Within a mean-field microkinetic model on rev-vdW-DF2 (worse than guessing on published processes), the three-pulse thermal ALD process for RuAl with Ru3(CO)12 first, AlCl3 second and H2 third on Al-terminated RuAl(100) (doses: 10 Pa for 2 s then 100 Pa for 10 s then 100 Pa for 10 s, with 5 s purges) (remark: this model missed its lab check; growth from the precursor alone may be false; the model has no sink for the precursor's carbon, so any that stays limits growth; no growth of RuAl, with solid C favoured; that may be false, as this functional puts deposition too far uphill) is found to have a net GPC (Al, 100 °C) of 0.00 atoms/nm², a net GPC (Ru, 100 °C) of 0.00 atoms/nm², a net GPC (Al, 200 °C) of 0.00 atoms/nm² and a net GPC (Ru, 200 °C) of 0.00 atoms/nm². Within a mean-field microkinetic model on rev-vdW-DF2 (worse than guessing on published processes), TiAl thermal ALD (TiBr4 → Al(CH3)3) on Al-terminated gamma-TiAl(110) (doses: 10 Pa for 2 s then 100 Pa for 10 s, with 5 s purges) (remark: this model missed its lab check; saturation is unsure, as dense layers rebuild the surface; no growth of TiAl, with solid C favoured; that may be false, as this functional puts deposition too far uphill; not yet steady) is found to have a net GPC (Al, 400 °C) of 0.060 atoms/nm² and a net GPC (Ti, 400 °C) of 0.00 atoms/nm². Within a mean-field microkinetic model on RPBE//rev-vdW-DF2 (worse than guessing on published processes), Al3Ti thermal ALD (substrate: Al-terminated Al3Ti(110), pulse 1: Ti(N(CH3)2)4, pulse 2: AlI3, pulse 3: H2) (doses: 10 Pa for 2 s then 100 Pa for 10 s then 100 Pa for 10 s, with 5 s purges) (remark: this model missed its lab check; the model has no sink for the precursor's carbon, so any that stays limits growth; saturation is unsure, as dense layers rebuild the surface; etching; that may be false, as this functional puts deposition too far uphill; the amount may depend on the film's assumed reach) is found to have a net GPC (Al, 300 °C) of -11 atoms/nm², a net GPC (Ti, 300 °C) of -3.8 atoms/nm², a net GPC (Al, 400 °C) of -11 atoms/nm² and a net GPC (Ti, 400 °C) of -3.8 atoms/nm². thermal ALD of IrAl on Al/Ir-terminated IrAl(110) from Ir(CH2CHCH2)(CO)3, then AlI3, then H2 (doses: 10 Pa for 2 s then 100 Pa for 10 s then 100 Pa for 10 s, with 5 s purges) was studied in a mean-field microkinetic model on rev-vdW-DF2 (worse than guessing on published processes) (remark: this model missed its lab check; growth from the precursor alone may be false; the model has no sink for the precursor's carbon, so any that stays limits growth; no growth of IrAl, with solid Al2O3 favoured; that may be false, as this functional puts deposition too far uphill), where its net GPC (Al, 100 °C) equals 0.047 atoms/nm² and its net GPC (Ir, 100 °C) equals 0.047 atoms/nm². Within a mean-field microkinetic model on r2SCAN+rVV10//rev-vdW-DF2 (worse than guessing on published processes), thermal ALD of RhAl on Al/Rh-terminated RhAl(110) from Rh(acac)3, then Al(CH3)3, then H2 (doses: 10 Pa for 2 s then 100 Pa for 10 s then 100 Pa for 10 s, with 5 s purges, acac: acetylacetonate) (remark: this model missed its lab check; the model has no sink for the precursor's carbon, so any that stays limits growth; no growth of RhAl, with solid Al2O3 favoured; that may be false, as this functional puts deposition too far uphill; not yet steady) is found to have a net GPC (Al, 200 °C) of 0.057 atoms/nm² and a net GPC (Rh, 200 °C) of 0.00 atoms/nm². thermal ALD of CoAl on Al/Co-terminated CoAl(110) using sequential pulses of Co(iPr-dad)2, Al(CH3)3 and H2 (doses: 10 Pa for 2 s then 100 Pa for 10 s then 100 Pa for 10 s, with 5 s purges, iPr-dad: 1,4-diisopropyl-1,4-diazabutadiene) was studied in a mean-field microkinetic model on optB88-vdW//rev-vdW-DF2 (worse than guessing on published processes) (remark: this model missed its lab check; the model has no sink for the precursor's carbon, so any that stays limits growth; no growth of CoAl, with solid AlN favoured; that may be false, as this functional puts deposition too far uphill), where its net GPC (Al, 100 °C) equals 0.00 atoms/nm² and its net GPC (Co, 100 °C) equals 0.00 atoms/nm². Within a mean-field microkinetic model on r2SCAN+rVV10//rev-vdW-DF2 (worse than guessing on published processes), thermal ALD of CuAl2 on Al-terminated θ-CuAl2(001) from [CuI]3, then Al(CH3)3 (doses: 10 Pa for 2 s then 100 Pa for 10 s, with 5 s purges) (remark: this model missed its lab check; growth from the precursor alone may be false; saturation is unsure, as dense layers rebuild the surface; unlimited, CVD-like growth from an endless supply of gas, off the film's composition, with solid C favoured; the co-reactant alone keeps depositing its own metal) is found to have a net GPC (Al, 400 °C) of 69 atoms/nm² and a net GPC (Cu, 400 °C) of 0.31 atoms/nm². NiAl thermal ALD on Al/Ni-terminated NiAl(110) using Ni(PF3)4 followed by Al(CH3CH(CH2)CH3)3 (doses: 10 Pa for 2 s then 100 Pa for 10 s, with 5 s purges) was studied in a mean-field microkinetic model on optB88-vdW//rev-vdW-DF2 (worse than guessing on published processes) (remark: this model missed its lab check; no growth of NiAl, with solid C favoured; that may be false, as this functional puts deposition too far uphill; not yet steady), where its net GPC (Al, 200 °C) equals 0.023 atoms/nm² and its net GPC (Ni, 200 °C) equals 0.00 atoms/nm². Within a mean-field microkinetic model on optB88-vdW//rev-vdW-DF2 (worse than guessing on published processes), Al3Sc-on-Al3Sc(111) thermal ALD (Al/Sc-terminated starting surface, ScCl3 pulse, then Al(CH3)2Cl pulse, then H2 pulse) (doses: 10 Pa for 2 s then 100 Pa for 10 s then 100 Pa for 10 s, with 5 s purges) (remark: this model missed its lab check; saturation is unsure, as dense layers rebuild the surface; no growth of Al3Sc, with solid ScCl3 favoured; that may be false, as this functional puts deposition too far uphill) is found to have a net GPC (Al, 100 °C) of 0.00 atoms/nm² and a net GPC (Sc, 100 °C) of 0.00 atoms/nm². Within a mean-field microkinetic model on r2SCAN+rVV10//rev-vdW-DF2 (worse than guessing on published processes), thermal ALD, film: Al3Ta, starting surface: Al3Ta(110), Al-terminated, pulse sequence: TaBr5, Al(CH3)3 (doses: 10 Pa for 2 s then 100 Pa for 10 s, with 5 s purges) (remark: this model missed its lab check; saturation is unsure, as dense layers rebuild the surface; no growth of Al3Ta, with solid TaC favoured; that may be false, as this functional puts deposition too far uphill; the amount may depend on the film's assumed reach; the co-reactant alone keeps depositing its own metal; not yet steady) is found to have a net GPC (Al, 300 °C) of 0.051 atoms/nm² and a net GPC (Ta, 300 °C) of 0.00 atoms/nm².